Calculations on the aqueous-phase conversion of Si(OH)3(OGa(OH)2(H2O)) and H3PO4 into P(O)(OH)2(OGa(OH)2(H2O)) and Si(OH)4 (non-ionized species at 1 mol·L⁻¹ in pure water, solvent not modeled explicitly) with LC-ωPBE-D3(BJ)/SMD//B3LYP-D4 (remark: checked against only a few measurements) yield a ΔG of reaction (25 °C) of -26.1 kJ/mol.
Calculations on the aqueous reaction HF + Sn(OH)(OSnOH) → SnF(OH) + Sn(OH)2 (undissociated molecules at 1 mol/L in pure water, no explicit solvent) with ωB97M-V/C-PCM//B3LYP-D4 (remark: checked against only a few measurements) yield a ΔG of reaction (25 °C) of -39.9 kJ/mol.
With LC-ωPBE-D3(BJ)/SMD//B3LYP-D4, we obtain for the aqueous reaction H2O2 + H4O4Si2 (SMILES O[Si]1(O)O[SiH2]O1) → Si(OH)2(OOH)(OSiH2OH) (non-ionized species at 1 mol·L⁻¹ in pure water, solvent not modeled explicitly) (remark: checked against only a few measurements) a ΔG of reaction (25 °C) of -50.7 kJ/mol.
With r2SCAN-D4/SMD//B3LYP-D4, we obtain for the H2O + GeF2(OH)(SiH3) reaction yielding GeF2(OH)2 + SiH4 in water (non-ionized species at 1 mol·L⁻¹ in pure water, solvent not modeled explicitly) (remark: checked against only a few measurements) a ΔG of reaction (25 °C) of -9.9 kJ/mol.
Calculations on the aqueous reaction C2H10O3Si3 (SMILES C[Si]1(C)O[SiH2]O[SiH2]O1) + H3PO4 → Si(CH3)2(OP(O)(OH)2)(OSiH2OSiH2OH) (non-ionized species at 1 mol·L⁻¹ in pure water, solvent not modeled explicitly) with ωB97M-V/C-PCM//B3LYP-D4 (remark: checked against only a few measurements) yield a ΔG of reaction (25 °C) of 4.9 kJ/mol.
Calculations on the HBr + Zn(OH)(TeH)(H2O)2 reaction yielding ZnBr(OH)(H2O)2 + TeH2 in water (non-ionized species at 1 mol·L⁻¹ in pure water, solvent not modeled explicitly) with ωB97M-V/SMD//B3LYP-D4 (remark: checked against only a few measurements) yield a ΔG of reaction (25 °C) of -50.1 kJ/mol and an electronic reaction energy ΔE of -48.5 kJ/mol.
With PBE0-D3(BJ)/SMD//B3LYP-D4, we obtain for the H2O + Se(GeH3)(GeH2OH) reaction yielding SeH(GeH3) + GeH2(OH)2 in water (non-ionized species at 1 mol·L⁻¹ in pure water, solvent not modeled explicitly) (remark: checked against only a few measurements) a ΔG of reaction (25 °C) of 24.8 kJ/mol.
With r2SCAN-D4/SMD//B3LYP-D4, we obtain for the HCl + Hf(OH)3(OHfF3) reaction yielding HfF3Cl + Hf(OH)4 in water (non-ionized species at 1 mol·L⁻¹ in pure water, solvent not modeled explicitly) (remark: checked against only a few measurements) a ΔG of reaction (25 °C) of -5.3 kJ/mol.